Calculated properties

[r2SCAN on r2SCAN+rVV10 geometries] 2H-MoTe2:Ru (P63/mmc, [Ru] = 5.4×10²⁰ cm⁻³, 4.17% of Mo sites), layered bulk, q = 0 dopants in a periodic supercell, cell fixed at the host r2SCAN+rVV10 lattice, dopant site mm2, spin-orbit coupling not included (remark: not checked against measurements; another form is close in energy, and other methods may prefer it; one dopant per cell can't show mixed charge states): number of itinerant carriers in the host bands per dopant = 0.00
[r2SCAN] sulfur-doped 4H-SiC (P6_3mc) containing 3.0×10²¹ cm⁻³ of substitutional S_Si (6.25% of that sublattice), neutral dopant in a periodic supercell, quasi-cubic site with 4 C neighbors, undoped r2SCAN lattice parameters, C_s site symmetry, without SOC (remark: not checked against measurements; one dopant per cell can't show mixed charge states): number of itinerant carriers in the host bands per dopant = 0.00
[r2SCAN] GaN (P63mc) at a doping level of 2.7×10²¹ cm⁻³ (6.25% substitution of N by As), periodic neutral impurities, r2SCAN lattice of the undoped host, spin-orbit coupling neglected (remark: not checked against measurements): number of itinerant carriers in the host bands per dopant = 0.00
[r2SCAN] magnesium-doped 4H-SiC (P6_3mc) containing 3.0×10²¹ cm⁻³ of substitutional Mg_Si (6.25% of that sublattice), r2SCAN cell dimensions of the dopant-free crystal, periodic neutral dopants, k site 4-fold coordinated by C, local point group 3m, spin-orbit effects excluded (remark: not checked against measurements; another form is close in energy, and other methods may prefer it; one dopant per cell can't show mixed charge states): number of itinerant carriers in the host bands per dopant = 0.00
[r2SCAN] manganese-doped 4H-SiC (P6_3mc) containing 1.3×10²¹ cm⁻³ of substitutional Mn_Si (2.78% of that sublattice), r2SCAN cell dimensions of the dopant-free crystal, periodic neutral dopants, k site 4-fold coordinated by C, local point group 3m, spin-orbit effects excluded (remark: not checked against measurements; another form is close in energy, and other methods may prefer it; one dopant per cell can't show mixed charge states): number of itinerant carriers in the host bands per dopant = 0.00
[r2SCAN] 4H-SiC (P63mc) with Mn on 6.25% of the Si sites (3.0×10²¹ cm⁻³), periodic array of neutral dopants, site beside 4 C (quasi-cubic), at the undoped r2SCAN lattice, site symmetry 3m, no spin-orbit coupling (remark: not checked against measurements; another form is close in energy, and other methods may prefer it; one dopant per cell can't show mixed charge states): number of itinerant carriers in the host bands per dopant = 0.00
[TASK on r2SCAN geometries] rutile GeO2 (P42/mnm) with W on 2.08% of the Ge sites (7.5×10²⁰ cm⁻³), periodic array of neutral dopants, at the undoped r2SCAN lattice, site symmetry mmm, no spin-orbit coupling (remark: not checked against measurements; another form is close in energy, and other methods may prefer it; one dopant per cell can't show mixed charge states): number of itinerant carriers in the host bands per dopant = 0.00
[TASK on r2SCAN geometries] MgZnO2 (Pmc2₁) with 12.5% Nb substitution for Zn (2.6×10²¹ cm⁻³), chemically ordered alloy, neutral supercell dopants, host r2SCAN lattice constants, m site symmetry, SOC neglected (remark: not checked against measurements; the host is distorted throughout the cell; another form is close in energy, and other methods may prefer it; one dopant per cell can't show mixed charge states): number of itinerant carriers in the host bands per dopant = 0.00